Within HSE06 on r2SCAN geometries, an O atom (bonded to 1 In, 2 Ga and 1 Zn; to 1 In and 2 Ga without the defect; 2.65 Å from the defect) at an O vacancy with one H 2.6 Å away (charge -1; as H on metal; the missing O was bonded to 1 In and 2 Ga; the metals nearest to the vacant site are Ga at 1.4 Å, In at 1.9 Å, Ga at 2.1 Å, Zn at 3.1 Å and Ga at 3.4 Å) in amorphous In-Ga-Zn-O (In:Ga:Zn = 1:4:1) (remark: such values missed their lab check; a learned potential made the glass; metals trap two of the electrons, and in HSE06 such forms are almost never as stable as charge +1) is found to have a ¹⁷O QCC (C_Q) of -1.75 MHz.
Within DFT-r2SCAN, an O atom (bonded to 3 Ga at 1.79 to 1.94 Å) in amorphous In-Ga-O with In:Ga = 2:1 (defect-free, quenched sample 7) (remark: such values missed their lab check; a learned potential made the glass) is found to have a ¹⁷O QCC (C_Q) of 5.41 MHz and an asymmetry parameter η of the electric field gradient tensor of 0.25.